Simulation summary

bulk ZnTe (F-43m) in which 3.12% of the zinc sites are occupied by lithium (impurity density 5.6×10²⁰ cm⁻³), periodically arranged neutral impurities, cell dimensions from r2SCAN+rVV10 for the undoped crystal, no spin-orbit interaction / r2SCAN (remark: not checked against measurements) / height of the valence-band maximum (VBM) above the Fermi energy 0.154 eV / conduction band edge energy measured from the Fermi level 2.042 eV
Ir(111) with fcc-site O at one-quarter-monolayer coverage in a (2×2) arrangement, band of the bend of CH bonded to two C and Ru (mixed with the skeletal bend at CH bonded to two C and Ru; the 6th highest in wavenumber of 7 such; 11 modes per cell) at the reacting site after the step RuCp2 → C10H9Ru* + H* (RuCp2 dissociates at a C-H bond of a ring), 1.0 nm² per periodic cell / PBEsol (remark: not checked against measurements; the product may have lower forms) / integrated IR absorption intensity per cell, polarised along the surface normal 10 km/mol
h-BN [P63/mmc], Si on B's site, net spin 0 μB at charge +1 and 1 μB at charge 0 / HSE06 (remark: such values missed their lab check) / E(q = +1, R_eq of q = 0) − E(q = +1, R_eq of q = +1) 1.87 eV
non-crystalline In–Ga–Zn oxide with [In]:[Ga]:[Zn] = 4:1:1, O atom (bonded to 4 In; 2.97 Å from the defect) at interstitial H (charge -1; as a hydroxyl; nearest metals In at 2.6 Å, In at 2.7 Å, In at 2.7 Å, In at 3.0 Å and In at 3.1 Å) / r2SCAN (remark: not checked against measurements; a learned potential made the glass; it may ionize in a larger cell; metals trap two of the electrons, and in HSE06 such forms are almost never as stable as charge +1; without the cell's charged background, about 0.2 eV higher per unit of positive charge; with the core hole its sign may differ) / O 1s binding energy shift in the initial-state approximation, relative to the O mean in the pristine film -0.39 eV / initial-state O 1s core-level binding energy shift relative to the same atom in the defect-free structure -0.08 eV
gas-phase formation of Ge(OH)4 and HCl from GeCl(OH)3 and H2O by protonolysis / PW6B95-D3(BJ)//ωB97X-D3(BJ) (remark: the same calculation in ωB97M-V missed its lab check on activation energies) / Δ‡H at 298 K (singlet PES, referenced to separated reactants) 41.4 kJ mol⁻¹
zinc-blende gallium arsenide [F-43m], Tc replacing Ga, charge-state-specific ground-state geometry / r2SCAN / relaxation volume of the defect with charge 0 -1.6 Å³ / rate of change of formation energy with (001) in-plane biaxial tensile strain at charge 0 8 meV/% / strain coefficient of the formation energy for uniaxial stress along [110], tension positive, charge state q = 0 4 meV/%
rearranged form of fluorinated hexagonal La2O3(0001), with F, after adsorbing 3.3 HF per nm², reaction HF(g) → HF(surface, split or whole), 1.20 nm² cell / RPBE//r2SCAN+rVV10 (remark: not checked against measurements; a rebuilt layer, which a real surface needn't reach) / cumulative average reaction energy up to this coverage, starting from zero -0.88 eV / average reaction energy from 1.7 per nm² to this coverage -1.14 eV
aqueous cleavage of the Si-O bond of Si(OH)3-OC(O)CH3 (a cluster model of deposited SiO2) by water, associative reaction in pure water with 3 more waters included explicitly / r2SCAN-D4/SMD//B3LYP-D4 (remark: this method missed its lab check; no saddle was found, so a constrained structure stands in for it) / relative Gibbs energy of TS2 (Si-O cleavage and H transfer, 25 °C, separated reactants = 0) 30.4 kJ mol⁻¹
amorphous oxide of Ga and Zn in the atomic ratio 5:1, O atom (of a hydroxyl; neighbours Ga at 1.87 Å (which has 5 O), Ga at 1.94 Å (5 O); H at 0.994 Å; 0.99 Å from the defect) at interstitial H (charge +1; as a hydroxyl; nearest metals Ga at 2.4 Å, Ga at 2.4 Å, Ga at 2.6 Å, Zn at 2.7 Å and Zn at 3.1 Å) / r2SCAN with a full core hole (remark: such values missed their lab check; a learned potential made the glass) / ΔE_onset (O K-edge XAS, relative to the same atom without the defect) 1.77 eV / shift in the center of gravity of the O K-edge absorption relative to the same atom without the defect 1.77 eV
amorphous oxide of In and Ga in the atomic ratio 3:1, In atom (bonded to 6 O at 2.10 to 2.33 Å), defect-free, melt-quenched sample 7 / r2SCAN with semicore states (remark: such values missed their lab check, which had only other elements; a learned potential made the glass) / C_Q (e²qQ/h) of ¹¹⁵In 255 MHz
dimerized Si(100)-(2×1) with one terminal Si-Cl bond per dimer atom, etch step (*Si)2(*SiCl)SiCl + CF3(g) → (*Si)(*SiCl)SiCl(CF3) + *Si• (CF3• breaking the Si-Si back bond), A_cell = 1.18 nm² / r2SCAN+rVV10 (remark: not checked against measurements) / energy change on adsorption of the intact reactant (negative if bound) -0.15 eV / reaction energy ΔE_r (product relative to isolated reactants) -0.11 eV
wurtzite Al0.67Sc0.33N(0001) capacitor with short-circuited Mo(110) electrodes, 8 cation planes thick, ordered alloy with zigzag chains of the rarer cation, bcc Mo strained to fit the film, abrupt single-domain model, with Nb in place of the metal of the electrode's first plane at its top interface, polarized toward the top interface / LDA on r2SCAN+rVV10 geometries (remark: not checked against measurements) / electric field across the film thickness (negative when opposing the polarisation) 1.5 MV/cm
gaseous Mg(OH), name: hydroxomagnesium / binary-encounter-Bethe (BEB) theory on Hartree-Fock orbitals with an ωB97M-V threshold (remark: this method missed its lab check) / peak electron-impact total ionization cross section (TICS) 5.05 Å²
silicon–hydrogen bond cleavage by the OH⁻ ion in water for silicon modeled as a Si(SiH3)3-H cluster, 2 extra explicit H2O, [etchant] = 1 M, associative pathway / r2SCAN-D4/SMD//B3LYP-D4 (remark: this method missed its lab check) / activation free energy at 25 °C (largest rise from the reactants or any earlier minimum) 59.6 kJ mol⁻¹ / log10 of the reaction rate per bond in 1/s from the Eyring equation at 25 °C with 1 M etchant 2.4
fluorinated bixbyite In2O3(111), 3.4 bridge-bonded F per nm², recoil ejection of O from the surface, 8.18 eV O recoil perpendicular to and away from the surface, site 1.83 Å below the outermost atom, 4 O–In surface bonds, cell area 1.78 nm², 0 K, one run / r2SCAN molecular dynamics / normal kinetic energy of the O atom at 62.97 fs 0.71 eV / normal kinetic energy of the O atom at 79.06 fs 0.56 eV
initially bare TiN(100), after adding 8.4 Cl per nm², one impact of a neutral 50 eV Ar atom, incident along the normal, aimed at a point 0.1 Å from the highest atom, which is Cl, on a line that passes 0.10 Å from Cl 2.2 Å above the top and 0.10 Å from Ti at the top, slab at 0 K, at the moment of the greatest force on the projectile / r2SCAN (remark: not checked against measurements; one trajectory, not a mean) / potential energy referenced to the undisturbed surface and a distant projectile 25.35 eV
sulfur-vacancy–hydrogen complex near the interface of amorphous-HfO2-capped monolayer WS2, located in the single layer of WS2, 1.5 Å off interface #1 / r2SCAN+rVV10 (remark: one site in one model; the passivant doesn't stay bonded at the defect; its depth differs with its charge; this method missed its lab check) / bond length O-H (q = +1) 0.971 angstrom / ν̃_harm(O-H), charge state +1 3561 cm^-1 / fundamental O-H stretch frequency (anharmonic), charge state +1 3309 cm^-1 / harmonic O–deuterium stretch wavenumber, q = +1 2593 cm^-1 / anharmonic ν(O-D), q = +1 2459 cm^-1
2H-MoS2 [P63/mmc], Se on S's site next to interstitial H, 2H polytype, at the measured lattice, charge -1, atom: Mo with 5 S at 2.40 Å and 1 Se at 2.53 Å, 2.5 Å from the defect / r2SCAN / QTAIM atomic charge of Mo in the ground state 1.19 e / change in Mo Bader charge relative to the perfect crystal -0.05 e
silanol-terminated SiO2 (α-cristobalite, (101) face) with 4.9 single ≡Si–OH sites per nm², O atom (in C2H7O3Si; bonded to H and O; accepting an H bond from O, donating an H bond to O) of the adsorbed product of the step O-SiHMe2* + O3 → O-SiMe2(OOOH)* (earlier: SiH2Me2 binds at O-H and loses H as H2), coverage 0.61 × 10¹⁴ cm⁻² / r2SCAN on r2SCAN+rVV10 geometries (remark: the product may have lower forms) / atoms-in-molecules (AIM) charge on O in the ground state -0.64 e
O vacancy near the interface of HfO2/SiO2 on Si(001) (model 2), second SiO2/HfO2 interface (3), 1.0 Å into the amorphous SiO2, at a site bonded to 2 Si / HSE06 (remark: one site in one model; a metastable level; not converged with the cell's size; this method missed its lab check) / +2/+1 CTL with respect to the VBM of Si 0.33 eV / (+2/+1) charge transition level below the CBM of Si 0.80 eV / ε(+2/+1) − E_VBM, a-HfO2 3.07 eV / E_CBM(a-HfO2) − ε(+2/+1) 2.48 eV / ε(+2/+1) − E_VBM, a-SiO2 3.93 eV / E_CBM(a-SiO2) − ε(+2/+1) 3.54 eV
the reaction CH3Br* → CH3* + Br* on Hf/N-terminated HfN(100) / r2SCAN+rVV10//rev-vdW-DF2 (remark: the same calculation in rev-vdW-DF2 missed its lab check; no saddle, as the path falls straight to the products; a reactant or product has no intact minimum) / maximum energy along the proposed reaction path, relative to the gas-phase reactant -1.09 eV
non-crystalline In–Ga–Zn oxide with [In]:[Ga]:[Zn] = 1:2:1, O atom (bonded to 1 In, 1 Ga and 1 Zn; 3.44 Å from the defect) at an O vacancy with one H 3.5 Å away (charge -1; as H on metal; the missing O was bonded to 1 In and 2 Ga; the metals nearest to the vacant site are In at 1.5 Å, Ga at 1.7 Å, In at 2.6 Å, Ga at 2.9 Å and Ga at 3.2 Å) / r2SCAN (remark: such values missed their lab check; a learned potential made the glass; metals trap two of the electrons, and in HSE06 such forms are almost never as stable as charge +1) / nuclear quadrupole coupling constant C_Q of ¹⁷O 4.91 MHz / electric field gradient asymmetry parameter 0.75
rutile GeO2 [P42/mnm], Al on Ge's site next to a vacancy of O, in its lowest form at each charge / HSE06 (remark: not checked against measurements) / E_f(strained) − E_f(unstrained) for q = +1 at E_F = E_VBM, hydrostatic ΔV/V_0 = -1.5% 25 meV / E_f(strained) − E_f(unstrained) for q = +1 at E_F = E_VBM, hydrostatic ΔV/V_0 = +1.5% -39 meV / change in defect formation energy at -2% biaxial strain in the (001) plane for charge state +1, with the Fermi level at the VBM -19 meV / change in defect formation energy at +2% biaxial strain in the (001) plane for charge state +1, with the Fermi level at the VBM -102 meV / ΔE^f (q = +1, E_F = E_v, σ ∥ [100], ε = -1%) -4 meV / ΔE^f (q = +1, E_F = E_v, σ ∥ [100], ε = +1%) -14 meV
pristine (0001) facet of alpha-Al2O3, band of the rock of CH3 bonded to N (the 3rd highest in wavenumber of 4 such; one mode per cell) at the reacting site after the step SiMe2(NMe2)2 → SiMe2(NMe2)* + NMe2*, 1.4 nm² per periodic cell / rev-vdW-DF2 (remark: not checked against measurements; other bonds also changed, which the equation doesn't show; the product may have lower forms) / integrated IR absorption intensity per cell, polarised along the surface normal 1.7 km/mol
interfacial diffusion of Sn at the Cu(111)/β-Si3N4(0001) coincidence interface, 9:1 surface unit cells, twist angle 0°, in-plane strain in Si3N4 of -0.3% and -0.3% / RPBE (remark: the same calculation in r2SCAN missed its lab check; an idealized interface) / ΔE_sub of Sn relative to the most stable Sn state there 0.00 eV / relative energy of the substitutional Sn–vacancy pair on Cu sites, referenced to the most stable Sn state there 0.21 eV / ΔE of the Sn interstitial or interstitialcy vs. the most stable Sn configuration there 0.40 eV
amorphous phase of WO3, reaction W-O + HBr → W-Br + H-O of one molecule with one W-O bond, typical W–O site, d = 1.69 Å, attacked W coordinated by 5 O, leaving O coordinated by 1 W / PBE0-D3(BJ) on r2SCAN+rVV10 geometries (remark: a learned potential made the glass; its cells are open ones, with large voids) / calculated band gap at Γ of the host cell before the molecule is added 4.51 eV / calculated zone-center band gap of the supercell with the intact molecule next to the reaction site 3.34 eV
amorphous In-Ga-Zn oxide (In:Ga:Zn = 2:1:2), O atom (bonded to 3 In and 1 Zn; 3.69 Å from the defect) at interstitial H (charge +1; as a hydroxyl; nearest metals In at 2.6 Å, In at 2.7 Å, Ga at 2.7 Å, In at 2.8 Å and In at 3.0 Å) / r2SCAN (remark: not checked against measurements; a learned potential made the glass; without the cell's charged background, about 0.2 eV higher per unit of positive charge; with the core hole its sign may differ) / O 1s binding energy shift in the initial-state approximation, relative to the O mean in the pristine film -0.09 eV / initial-state O 1s core-level binding energy shift relative to the same atom in the defect-free structure 0.06 eV
interstitial nitrogen just below the scandium-terminated (010) surface of ScSi, axes c < a < b, the most weakly bound atom of an adsorbed layer of 5.2 N atoms/nm² (3 per cell), with the others left on the surface, most stable site 2.15 to 4.3 Å deep / rev-vdW-DF2 / Δr_max of the host atoms (due to all N in the cell) 0.35 angstrom / N-induced host strain energy (supercell total for all N atoms) 1.05 eV
F⁻ attack on a Si(OSiH3)F2-OSiH3 cluster representing SiO2 with Si–O bond rupture in aqueous medium, no added explicit waters, c(etchant) = 1 mol dm⁻³, via an associative pathway / LC-ωPBE-D3(BJ)/SMD//B3LYP-D4 (remark: this method missed its lab check; with so few waters the separated reactants lie too high, so the etchant seems too reactive) / ΔG of the reactant complex vs. separated reactants (25 °C) 16.7 kJ mol⁻¹ / ΔG of TS1 for Si-F bond formation at 25 °C with respect to the separate reactants 30.3 kJ mol⁻¹ / free energy of the adduct intermediate relative to the isolated reactants at 25 °C -81.7 kJ mol⁻¹ / free energy of the product complex with respect to the isolated reactants at 25 °C 42.3 kJ mol⁻¹
GaEt3 adsorbed on fluorinated rutile TiO2(110), with 5.2 terminal F and 5.2 bridging F per nm², coverage 0.87 per nm², reacted: split into GaC4H10 (on F) and C2H5 (on F), 1 Ga-C bond opened / r2SCAN+rVV10 (remark: a self-trapped state could be lower; the gap nearly closes, so it's sensitive to the cell and method; the surface is metastable, as it has a lower form) / nonlocal dispersion contribution to the adsorption energy -0.54 eV
reaction Al(iPr-amd)I* → AlI* + iPr-amd* on Al/Cu-terminated θ-CuAl2(101), iPr-amd: N,N'-diisopropylacetamidinate / harmonic transition-state theory on optB88-vdW//rev-vdW-DF2 (remark: the same calculation in rev-vdW-DF2 missed its lab check on barriers) / log10 of the forward rate constant in s⁻¹ at 200 °C -1.1 / log10 of the forward rate constant in s⁻¹ at 300 °C 1.2 / log10 of the forward rate constant in s⁻¹ at 400 °C 2.9 / log10 of the reverse rate coefficient in s⁻¹ per surface site at 300 °C, for unit coverages of the reacting species 4.5
non-crystalline In–Ga–Zn oxide with [In]:[Ga]:[Zn] = 3:1:1, O atom (neighbours Ga at 1.77 Å (which has 5 O), Ga at 1.82 Å (5 O); 2.56 Å from the defect) at interstitial H (charge -1; as H on metal; nearest metals In at 1.8 Å, In at 2.2 Å, In at 2.8 Å, Ga at 3.6 Å and In at 3.6 Å) / LAK on r2SCAN geometries (remark: such values missed their lab check; a learned potential made the glass; the structure isn't a minimum in HSE06; usually not the lowest form at this charge; includes a lasting rearrangement of the glass; the sign means little, as η is near 1) / nuclear quadrupole coupling constant C_Q of ¹⁷O -5.08 MHz / electric field gradient asymmetry parameter 0.97